Within CHGNet 0.3.0 (machine-learned potential), Th₂Sb₂TeSe (P2₁/m, no. 11) (under 3 GPa pressure) is found to have a volume of 27.1 Å3/atom.

VWC₂ (P6̄m2, no. 187) was studied in PBEsol, where its volume equals 11.2 Å3/atom.

SnSi3O8 (P2/m) (+1.6% biaxial strain in the (001) plane, other dimensions held) was studied in PBEsol, where its mean nearest-neighbour distance equals 1.829 Å, its distance from silicon to the closest atom in its first coordination shell equals 1.804 Å and its longest Si–X distance (X = first-shell neighbor) equals 1.855 Å.

CdZn₂S₃ (P3m1, no. 156) (-2.4% (0001) biaxial strain) was studied in PBE, where its cell parameter a equals 3.857 Å, its c-axis length equals 9.942 Å, its calculated density equals 4.399 g/cm³, its mean nearest-neighbour distance equals 2.372 Å, its distance from sulfur to the closest atom in its first coordination shell equals 2.337 Å and its longest S–X distance (X = first-shell neighbor) equals 2.541 Å.

Within PBE, HfTiB₂ (Pmn2₁, no. 31) is found to have an electronic density of states near the Fermi level (within about 0.2 eV) of 0.504 states/eV per atom.

Within r2SCAN, a sheet of MoZrTaTe6 is found to have a magnetic moment of 0.17 μB per atom.

Within PBE, Mg₃Zn₂O₅ (R3̄m, no. 166) (uniaxially strained by -1.5% along [0001]) is found to have a m_e* of 0.31 mₑ.

Within PET-OMat-S+D3(BJ) (machine-learned potential), CaCdZn2O4 (Amm2) (+3% biaxial strain in the (010) plane) is found to have a volume of 15.4 Å3/atom.

Within PBE0@PBE, TaNbO₅ (Cm, no. 8) is found to have a computed bandgap of 4.75 eV.

Within LDA, bct Sn (I4/mmm, no. 139) is found to have a Debye temperature from elastic wave velocities of 151.9 K. When Sn (phase not stated) is measured, the Debye temperature is 200 K (low-temperature limit).

SnGe (I4̄m2, no. 119) (under 4 GPa pressure) was studied in PBE, where its electronic density of states near the Fermi level (within about 0.2 eV) equals 0.401 states/eV per atom and its Fermi-surface average of v_F equals 13.03 10⁵ m/s.

Within LAK, HfTaN (Pm, no. 6) (Pm ordering, 42% unlike pairs) is found to have a computed bandgap of 0.00 eV.

Within MACE-MPA-0 (machine-learned potential), MgHg₄O₅ (R3m, no. 160) is found to have a volume of 17.2 Å3/atom.

spinel Sn3N4 (Fd-3m) was studied in PBEsol, where its energy relative to the P31c phase equals -151.5 meV per atom.

A sheet of CrGaBr6 was studied in HSE06, where its largest atomic spin magnetic moment equals 3.055 μ_B.

Within LDA, ScSbSe2Te (R3m) is found to have a volume of 26.0 Å3/atom.